First-principles data

## additional F adatom on Ir(111) already carrying 13.6 F atoms/nm², 1.03 nm² cell
rev-vdW-DF2 results
net QTAIM charge on the adsorbate: -0.44 e
ΔWF on adsorption: 0.10 eV
upper end of the adsorbate's harmonic vibrational spectrum: 577 1/cm

## monoclinic hafnium dioxide (P21/c), N replacing O (N(O)), on the O site with 3 Hf neighbours at a mean 2.08 Å, net spin 0 μB at charge +5 and 1 μB at charge +4
DFT-r2SCAN results
remark: it has rearranged away from the named sites; a lower electronic state was found; an unsure charge correction; one charge would lose its carrier to a band; the host also self-traps holes; such barriers missed their lab check, and real ones can be far lower
classical hole capture barrier at charge +4 from the configuration coordinate diagram: 0.40 eV
Marcus-theory energy barrier to hole capture, initial charge +4: 0.38 eV

## gas-phase dissociative ionization e⁻ + PhPO3H2 → Ph⁺ + PO(OH)2 + 2 e⁻, parent molecule: phenylphosphonic acid
ωB97M-V//ωB97X-D3(BJ) results
remark: not checked against measurements
thermodynamic threshold energy at 0 K: 12.48 eV

## gas-phase dissociative ionization e⁻ + ZnEt(OH) → ZnEt⁺ + OH + 2 e⁻
B2GP-PLYP-D3(BJ)//ωB97X-D3(BJ) results
remark: not checked against measurements
thermodynamic threshold energy at 0 K: 11.23 eV

## O2 adsorbed on the (10-12) facet of NbSi2 with Si as the terminating layer
detailed balance with unit sticking on optB88-vdW//rev-vdW-DF2 results
remark: the same calculation in rev-vdW-DF2 missed its lab check on binding energies; some starts fell apart, so it may be short-lived
log10 of the rate constant for desorption in s⁻¹ at 200 °C: -12.1
log10 of the rate constant for desorption in s⁻¹ at 300 °C: -7.2
log10 of the rate constant for desorption in s⁻¹ at 400 °C: -3.8

## Zr5Sn4 (P63/mcm), r2SCAN structure
LAK + Boltzmann transport with a constant relaxation time results
remark: the same calculation in r2SCAN missed its lab check on Hall coefficients for a constant mean free path; so anisotropic that a polycrystal's value can lie far from the mean
ordinary R_H (B ∥ a, B → 0, 295 K): 1.07 ×10⁻¹⁰ m³/C
ordinary Hall resistivity per unit field ρ_H/B at 295 K for weak B along c (negative for electron-like conduction): 6.59 ×10⁻¹⁰ m³/C
direction-averaged ordinary low-field Hall coefficient R_H at 295 K (negative for electrons): 2.91 ×10⁻¹⁰ m³/C

## β-Si3N4(0001) with 6.0 NH2 and 6.0 NH per nm², surface N atom (bonded to 2 H and Si, and to Ga of the adsorbate; donating an H bond to N; level with the adsorbate-free surface's top heavy atom) beside the adsorbed product of the step N-H* + GaEt3 → N-GaEt2* + C2H6, coverage 0.67 per nm²
HSE06 ΔSCF on r2SCAN+rVV10 geometries results
remark: its lab check passed, but had no case like this; the product may have lower forms
N 1s binding energy (referenced to the vacuum level of the adsorbate-free surface, calibrated to one measured line): 402.79 eV
ΔBE(N 1s) vs. the substrate peak: 2.36 eV

## O impurity at the Σ5 (310)[001] symmetric tilt grain boundary in face-centered cubic Rh, most stable interstitial site, one solute atom per 0.91 nm²
DFT-r2SCAN results
remark: this method missed its lab check
solute binding energy relative to an interstitial site in bulk Rh, negative if bound: -1.35 eV

## TiN(001)/a-HfO2/TiN(001) stack with 5.2 excess O nm⁻² and an interstitial H, 9.9 Å from the electrode's outer plane at interface 1, in the amorphous HfO2, 8.6×10¹³ per cm²
DFT-HSE06 results
remark: one site in one model; includes a wider rearrangement of the stack; only one void was searched; not checked against measurements
E_form (E_F = electrode Fermi level, μ referenced to molecular H2): -0.58 eV

## gaseous Au(NH3), name: amminegold
r2SCAN-D4//ωB97X-D3(BJ) results
remark: not checked against measurements
first vertical ionization energy: 7.32 eV
adiabatic ionisation potential (AIP): 6.99 eV
electron affinity (vertical): 0.75 eV
adiabatic electron affinity (optimised anion fragmented but still loosely held together): 1.87 eV
negative-ion vertical detachment energy (ion made up of loosely held fragments): 2.50 eV

## wurtzite GaN (P63mc), As on N's site next to a vacancy of N, in the lowest form on its migration path
DFT-PBEsol results
remark: a rival form or path lies close; not checked against measurements
min eig(P_ij), elastic dipole tensor, q = +1, E_F − E_VBM = 0 (positive for expansion): 14.4 eV
elastic dipole P_mid (intermediate eigenvalue, positive for outward expansion of the crystal), charge +1, E_F = VBM: 19.3 eV
maximum eigenvalue of the elastic dipole tensor P_ij for q = +1 and E_F = E_VBM (positive = expansive): 20.6 eV

## the gas-phase dissociative electron attachment e⁻ + Si(NMe2)(OMe)2 → Si(OMe)2 + NMe2⁻
CCSD(T)//ωB97X-D3(BJ) results
remark: not checked against measurements
thermodynamic threshold energy at 0 K: 1.45 eV

## the gas-phase dissociation HCHO → CH2 + O
B2GP-PLYP-D3(BJ)//ωB97X-D3(BJ) results
remark: not checked against measurements
0 K bond dissociation energy: 7.55 eV

## substitutional S atom in the top layer of W(100), S relaxes off the site
RPBE on rescaled rev-vdW-DF2 geometries results
remark: the same calculation in rev-vdW-DF2 missed its lab check on pure metals; metastable, as the impurity lies over 1 eV lower away from the site
energy to replace one tungsten atom with sulfur, using gaseous H2S minus H2 as the source and solid tungsten as the sink: -1.51 eV
energy of segregation from the corresponding site 4.6 Å deep to this site (negative if favorable): -4.80 eV

## PtAl (P213), free-standing 0.56 nm thick (111) film, 8 atomic layers, unlike faces with the top one Pt-terminated and cut 0.87 Å above the next Al layer
PBEsol + non-self-consistent spin-orbit coupling on rescaled r2SCAN geometries results
N(E_F): 0.466 states/(eV atom)

## gas-phase dissociative ionization e⁻ + GeHMe2 → GeHMe⁺ + CH3 + 2 e⁻
PBE0-D3(BJ)//ωB97X-D3(BJ) results
remark: not checked against measurements
thermodynamic threshold energy at 0 K: 10.46 eV